First-principles data

1. amorphous-phase InGaZnO4, Zn atom (bonded to 4 O at 1.89 to 2.08 Å), no defects, quench #8: LAK on r2SCAN geometries (remark: such values missed their lab check; a learned potential made the glass) quadrupole coupling C_Q of ⁶⁷Zn 21.7 MHz